Calculated properties

Calculations on ordered HfTa0.5Nb1.5WSi2 in Pm with PET-OMAD-S (machine-learned potential) yield an average volume per atom of 16.0 A^3/atom.